{"compound": "clean monoclinic HfO2(-111) slab", "system": "surface Hf atom (bonded to 6 O, and to O of the adsorbate; 1.3 Å below the adsorbate-free surface's top heavy atom) beside intact adsorbed H2O, θ = 0.76 nm⁻²", "method": "PBEsol ΔSCF on r²SCAN+rVV10 geometries", "remark": "its lab check passed, but had no case like this; at best metastable, as a reacted form is lower; less sure for a transition metal in a compound", "Hf 4f7/2 core-level shift with respect to the substrate line [eV]": 0.08}